Simulation summary

- gaseous VCl3(NHtBu)⁻, triplet, anion of: (tert-butylamido)trichlorovanadium: B2GP-PLYP-D3(BJ)//ωB97X-D3(BJ) (remark: the singlet is spin-contaminated, so the true gap is probably about twice this) triplet-to-singlet electronic energy change 0.57 eV
- gaseous MoCl5(py)⁻, triplet, anion of: pentachloro(pyridine)molybdenum: r²SCAN-D4//ωB97X-D3(BJ) (remark: the singlet is spin-contaminated, so the true gap is probably about twice this) triplet-to-singlet electronic energy change 0.38 eV